DFT results

We ran r2SCAN meta-GGA on hexagonal plutonium trihydride in P6₃/mmc, No. 194 (remark: has imaginary modes) and found that its wavenumber of the most imaginary phonon mode is -150 cm⁻¹, its highest lattice vibrational frequency is 1409 cm⁻¹ and its highest zone-center longitudinal optical phonon frequency is 1409 cm⁻¹.

When NiS₂F₂ in P1̄, No. 2 is calculated with r2SCAN+rVV10 (remark: has imaginary modes), the wavenumber of the most imaginary phonon mode is -190 cm⁻¹.

We ran r2SCAN+rVV10 on YAgSn₂Se₄ in P2/m, No. 10 (remark: has imaginary modes) and found that its wavenumber of the most imaginary phonon mode is -12 cm⁻¹, its highest lattice vibrational frequency is 206 cm⁻¹ and its highest zone-center longitudinal optical phonon frequency is 201 cm⁻¹.

We ran r2SCAN meta-GGA on Rh₆Sn₄B in P6₃/mmc, No. 194 (remark: has imaginary modes) and found that its wavenumber of the most imaginary phonon mode is -62 cm⁻¹ and its highest lattice vibrational frequency is 641 cm⁻¹.